We ran r2SCAN+rVV10 on a Si atom (in C3H9Si; bonded to 3 C, and to O of the surface) of the adsorbed product of the step O-H* + SiMe3(NMe2) → O-SiMe3* + HNMe2 on hydroxylated wurtzite ZnO(101̄0) slab with surface densities of 3.0 terminal OH, 3.0 bridging OH and 3.0 H₂O per nm² (adsorbate coverage of 0.75 per nm²) (remark: the product may have lower forms) and found that its r(Si-C) is 1.87 Å, its interatomic distance of the Si-O bond (adsorbate to substrate) is 1.65 Å and its perpendicular height above the outermost heavy atom of the adsorbate-free substrate is 1.6 Å.
When a Si atom (in C3H9Si; bonded to 3 C, and to 3 Cu of the surface) of the adsorbed product of the step SiHMe3 → SiMe3* + H* on clean Cu(111) surface (adsorbate coverage of 1.14 per nm²) is calculated with r2SCAN+rVV10 (remark: the product may have lower forms), the r(Si-C) is 1.90 Å, the d_min(Si_ads–Cu_surf) is 2.57 Å, the longest Si–Cu bond length to the surface is 2.64 Å and the perpendicular height above the outermost heavy atom of the adsorbate-free substrate is 2.2 Å.